Formula & Case & Functional & Remark & Quadrupole coupling C_Q of ¹⁷O [MHz] \\
\hline
amorphous InGaZnO₄ quenched at 3 K/ps & O atom (bonded to 1 In, 1 Ga and 2 Zn; 3.49 Å from the defect) at interstitial H (charge -1; as H on metal; nearest metals In at 1.7 Å, Zn at 2.5 Å, Ga at 2.7 Å, Ga at 2.7 Å and Ga at 3.6 Å) & LAK on r2SCAN geometries & such values missed their lab check; a learned potential made the glass; usually not the lowest form at this charge; includes a lasting rearrangement of the glass & 3.31 \\